{"compound": "W₃MoGeSi₇", "space_group": "Amm2, #38", "system": "neutral missing Si atom (next to 1 Mo, 5 Si and 4 W), 24-atom cell, μi = μi(pure element)", "method": "SCAN", "remark": "doubtful: it includes the strain energy of another functional's geometry", "formation energy E_f [eV]": 3.1}
{"compound": "bismuth telluride (Bi₂Te₃)", "space_group": "R-3m, #166", "system": "freestanding sheet, 2L", "method": "MACE-MPA-0+D3(BJ) (machine-learned potential)", "cleavage energy Ecl [J m-2]": 0.5}
{"compound": "beta-Sn₃N₄(0001) surface", "system": "film thickness 6.9 Å", "method": "GGA-PBE", "E_vac − E_CBM [eV]": 5.5}
{"compound": "AgCu₂ intermetallic", "space_group": "P-3m1, #164", "system": "(10-10) face, film thickness 4.7 Å", "method": "PET-OMat-S (machine-learned potential)", "surface formation energy [J m-2]": 1.2}
{"compound": "Ge₂SiN₄", "space_group": "I-42d, #122", "system": "neutral missing Si atom, periodic cell with 28 atoms", "method": "LDA", "total spin magnetic moment of the cell [μ_B]": 4, "largest atomic spin magnetic moment [μ_B]": 0.254}
{"compound": "zinc cadmium telluride (ZnCdTe₂)", "space_group": "P-4m2, #115", "system": "Hg substituting for Zn, site fraction 1/8", "method": "LDA", "a-axis length [Å]": 4.402, "c-axis lattice parameter [Å]": 6.279, "⟨d⟩ from the doped site to its 4 NNs [Å]": 2.790, "relative change in volume per atom [%]": 1.300}
{"compound": "RuCoAl4", "space_group": "R-3m", "system": "neutral Co-on-Al antisite (10-fold site), 24-atom cell, from the pure elements", "method": "MACE-MPA-0 (machine-learned potential)", "formation energy E_f [eV]": 0.9}
{"compound": "lithium gallium sulfide (LiGaS₂)", "space_group": "P3m1, #156", "system": "(11-20) face, film thickness 15.2 Å", "method": "PBE0@PBE", "computed band gap [eV]": 3.2, "experimental value": "bulk LiGaS2 (Pna21): band gap 4.15 eV"}
{"compound": "HfPtSe3Te", "space_group": "Pm", "system": "sheet, 1 layer", "method": "rev-vdW-DF2", "remark": "doubtful", "work function φ [eV]": 5.0}
{"compound": "barium sodium sulfide (BaNa₂S₂)", "space_group": "P-3m1, #164", "system": "(11-20) face, film thickness 9.1 Å", "method": "GGA-PBEsol", "E_vac − E_CBM [eV]": 1.9}
{"compound": "MgZn₃S₂Se₂", "space_group": "P3m1, #156", "method": "HSE06@PBE", "computed band gap [eV]": 2.6}
{"compound": "tantalum iridium telluride (TaIrTe₄)", "system": "freestanding sheet", "method": "HSE06", "computed highest occupied to lowest unoccupied eigenvalue gap [eV]": 0.161}
{"compound": "WMo2", "space_group": "P-3m1", "system": "(0001) surface, 8.2 Å film", "method": "LDA", "DOS within ~0.2 eV of EF [states/eV per atom]": 0.836}
{"compound": "perovskite YTiO₃(1 0 0) surface", "space_group": "Pnma, #62", "system": "film thickness 8.6 Å", "method": "SevenNet-0 (machine-learned potential)", "surface formation energy [J m-2]": 1.0}
{"compound": "SnSi3Ge4", "space_group": "P3m1", "system": "neutral Sn interstitial, 32-atom cell, from the pure elements", "method": "LDA", "formation energy E_f [eV]": 1.7}
{"compound": "NiAl₄ intermetallic", "space_group": "I4/m, #87", "method": "MEAM (force field)", "average volume per atom [Å³/atom]": 14}
{"compound": "gallium vanadium carbide (GaVC₂)", "space_group": "P3m1, #156", "system": "Hg substituting for Ga (4-fold site), site fraction 1/8", "method": "GGA-PBEsol", "a-axis length [Å]": 3.396, "c-axis lattice parameter [Å]": 9.372, "⟨d⟩ from the doped site to its 4 NNs [Å]": 2.571, "relative change in volume per atom [%]": 1.547}
{"compound": "copper selenide (CuSe₂)", "space_group": "Pnnm, #58", "system": "(1 0 0) face, film thickness 5.0 Å", "method": "GGA-PBEsol", "average distance from each atom to its closest neighbor [Å]": 2.362, "separation of the film's two opposite outermost atomic planes [Å]": 4.495, "smallest interatomic separation [Å]": 2.352}
{"compound": "hafnium tungsten oxide (HfWO₄)", "system": "(010)-oriented film, t_film ≈ 10 Å, surface ∥ parent {110}_tet, S replacing the outermost O", "method": "r²SCAN", "work function φ [eV]": 4.3}
{"compound": "Ge5Si3", "space_group": "P1", "system": "neutral Si-on-Ge antisite (site 7 of 10), 32-atom cell", "method": "GGA-PBE", "average outward displacement of the defect's nearest neighbors [Å]": -0.039, "maximum host-atom displacement [Å]": 0.050}
{"compound": "Cs2FI", "space_group": "R-3m", "system": "(11-20) surface, 7.2 Å film", "method": "HSE06@PBE", "computed direct gap Eg,dir [eV]": 4.176}
{"compound": "BaCuZnAs2", "space_group": "I-4m2", "method": "GGA-PBE", "a-axis length [Å]": 4.167, "c-axis lattice parameter [Å]": 12.77}
{"compound": "HfSSe", "space_group": "C2/m, #12", "system": "freestanding sheet, 2L", "method": "GLLB-SC", "reciprocal of the direction-averaged inverse hole effective mass [m_e]": 0.227}
{"compound": "mercury zinc oxide (HgZnO₂)", "space_group": "R3m, #160", "system": "N substituting for O (4-fold site), with 7.14% nitrogen", "method": "GGA-PBE", "remark": "doubtful: the moment doesn't fit the electron count, so bands are partly filled on this k-mesh", "total spin magnetic moment of the cell [μ_B]": 0.868, "largest atomic spin magnetic moment [μ_B]": 0.140}
{"compound": "gallium aluminum arsenide (GaAlAs₂)", "space_group": "P3m1, #156", "system": "Hg substituting for Ga (site 3 of 3), site fraction 1/9", "method": "GGA-PBE", "remark": "doubtful", "computed largest energy gap near the Fermi level [eV]": 0.616}
{"compound": "α-Pt₂Si(1 0 0) surface", "system": "film thickness 5.9 Å", "method": "LDA", "DOS within ~0.2 eV of EF [states/eV per atom]": 0.371}
{"compound": "scandium gallium aluminum nitride (ScGa₃Al₂N₆)", "space_group": "P3m1, #156", "system": "neutral missing N atom (site 6 of 6), 36-atom cell, μi = μi(pure element)", "method": "LDA", "formation energy E_f [eV]": 5.9}
{"compound": "hafnium zirconium oxide (HfZrO₄)", "space_group": "Cmmm, #65", "system": "(1 0 0) face, film thickness 10.4 Å", "method": "rev-vdW-DF2", "ionisation energy [eV]": 7.2}
{"compound": "niobium tungsten carbide (Nb₃W₃C₅)", "space_group": "Cm, #8", "method": "r²SCAN", "average volume per atom [Å³/atom]": 12}
{"compound": "niobium aluminum nitride (Nb₂AlN₃)", "space_group": "C2/m, #12", "method": "GGA-PBE", "DOS within ~0.4 eV of EF [states/eV per atom]": 0.323}
{"compound": "SnPbSe2", "space_group": "P4/mmm", "method": "GGA-PBE", "compression modulus [GPa]": 48}
{"compound": "hafnium nickel silicide (HfNiSi₄)", "space_group": "R-3m, #166", "system": "(11-20) face, film thickness 3.7 Å", "method": "PET-OMAD-S (machine-learned potential)", "surface formation energy [J m-2]": 1.6}